Calculated properties

When arsenic at the sulfur position (AsS) in Na3AuS2 (R-3c, #167) (x_As = 25%) is calculated with PBEsol, the net spin moment of the cell is 1 μB and the largest spin moment on one atom is 0.279 μB.
When manganese at the scandium position (MnSc) (site 3 of 3) in YSc3AlN5 (Cm, #8) (1/9 substitution) is calculated with PBEsol+U, the net spin moment of the cell is 4.001 μB and the largest spin moment on one atom is 3.970 μB.
When Sb substituting for Se in Cd2SSe (R3m) (14.3% Sb) is calculated with PBE (remark: doubtful: the moment doesn't fit the electron count, so bands are partly filled on this k-mesh), the net spin moment of the cell is 0.783 μB and the largest spin moment on one atom is 0.149 μB.
We ran r2SCAN on a neutral vacant zinc site (VZn) in Mg2CdZn3O6 (R3, #146) (24-atom supercell) and found that its net spin moment of the cell is 2 μB and its largest spin moment on one atom is 0.373 μB.
When silver at the zinc position (AgZn) (site 3 of 3) in ordered Mg0.375Zn0.625Te (Pmm2, #25) (1/10 substitution) is calculated with HSEsol (remark: doubtful), the net spin moment of the cell is 0.006 μB and the largest spin moment on one atom is 0.000 μB.
When arsenic at the carbon position (AsC) (next to 1 Hf and 3 Si) in HfSiC2 (R3m, #160) (1/14 substitution) is calculated with PBE (remark: doubtful: the moment doesn't fit the electron count, so bands are partly filled on this k-mesh), the net spin moment of the cell is 0.600 μB and the largest spin moment on one atom is 0.034 μB.
When fluorine at the oxygen position (FO) (site 2 of 6) in TiSiO4 (P2, #3) (1/24 substitution) is calculated with LDA (remark: doubtful), the net spin moment of the cell is 0.000 μB and the largest spin moment on one atom is 0.000 μB.
We ran PBEsol on selenium at the sulfur position (SeS) in MnS (R-3m, #166) (1/14 substitution) and found that its net spin moment of the cell is 0.000 μB and its largest spin moment on one atom is 4.045 μB.
We ran r2SCAN+rVV10 on bromine at the tellurium position (BrTe) (next to 6 Bi) in a sheet of GeBi2Te4 (+3% in-plane biaxial strain, 6.25% Br doping) (remark: doubtful: the moment doesn't fit the electron count, so bands are partly filled on this k-mesh) and found that its net spin moment of the cell is 0.555 μB and its largest spin moment on one atom is 0.045 μB.
We ran PBE on iron at the gallium position (FeGa) (next to 3 As and 1 P) in Ga6P3As2Sb (P3m1, #156) (x_Fe = 16.7%) (remark: doubtful: the moment doesn't fit the electron count, so bands are partly filled on this k-mesh) and found that its net spin moment of the cell is 3.326 μB and its largest spin moment on one atom is 2.806 μB.
We ran PBE on a neutral vacant aluminum site (VAl) in normal spinel MgAl2O4 (28-atom supercell) and found that its net spin moment of the cell is 3 μB and its largest spin moment on one atom is 0.378 μB.
When Hg substituting for Na in nitratine (NaNO3) (R-3c) (1 in 8) is calculated with PBE, the net spin moment of the cell is 0.998 μB and the largest spin moment on one atom is 0.392 μB.
When a neutral vacant aluminum site (VAl) in LiAlH4 (Cmm2, #35) (biaxial ε_∥ = +0.75% on (110), 48 atoms/cell) is calculated with vdW-DF, the net spin moment of the cell is 3 μB and the largest spin moment on one atom is 0.529 μB.
When arsenic at the selenium position (AsSe) (site 1 of 2) in ordered GeS0.5Se1.5 (C2, #5) (x_As = 4.17%) is calculated with r2SCAN, the net spin moment of the cell is 1 μB and the largest spin moment on one atom is 0.345 μB.
When a neutral vacant molybdenum site (VMo) (next to 3 S and 3 Se) in ordered Mo0.5W0.5SSe (P3m1, #156) (36-atom supercell) is calculated with PBE+D3(BJ) (remark: doubtful), the net spin moment of the cell is 0.235 μB and the largest spin moment on one atom is 0.083 μB.
When C substituting for N (site 1 of 3) in YAl4N5 (R-3m) (20% C) is calculated with PBEsol (remark: doubtful), the net spin moment of the cell is 0.209 μB and the largest spin moment on one atom is 0.097 μB.
When aluminum at the zinc position (AlZn) (site 1 of 3) in ordered Hg0.4Zn0.6S0.4Te0.6 (Cm, #8) (1/9 substitution) is calculated with LDA (remark: doubtful), the net spin moment of the cell is 0.000 μB and the largest spin moment on one atom is 0.000 μB.
When iron at the gallium position (FeGa) (site 1 of 3) in Ga5AlN6 (R3, #146) (x_Fe = 20%) is calculated with vdW-DF-C09, the net spin moment of the cell is 5 μB and the largest spin moment on one atom is 3.852 μB.
We ran LDA+U on V substituting for Mo in WMoO6 (P4mm) (1 in 4) (remark: doubtful) and found that its net spin moment of the cell is 0.098 μB and its largest spin moment on one atom is 0.007 μB.
We ran r2SCAN on a neutral Cu vacancy in delafossite LaCuO2 (R-3m) (32-atom cell) and found that its net spin moment of the cell is 1 μB and its largest spin moment on one atom is 0.145 μB.
When the neutral aluminum self-interstitial (Al_i) in MnZnAl4Te8 (P1, #1) (28-atom supercell) is calculated with PBEsol, the net spin moment of the cell is 9 μB and the largest spin moment on one atom is 3.948 μB.
When N substituting for O (6-fold site) in BaZrO3 (I4/mcm) (8.33% N) is calculated with TPSS, the net spin moment of the cell is 1 μB and the largest spin moment on one atom is 0.532 μB.
When bromine at the sulfur position (BrS) (site 2 of 2) in KS (P-62m, #189) (x_Br = 8.33%) is calculated with PBE (remark: doubtful: the moment doesn't fit the electron count, so bands are partly filled on this k-mesh), the net spin moment of the cell is 0.805 μB and the largest spin moment on one atom is 0.222 μB.
We ran PBEsol on Cu substituting for Pb in BaPbTi2O6 (I4mm) (1 in 4) and found that its net spin moment of the cell is 0.997 μB and its largest spin moment on one atom is 0.524 μB.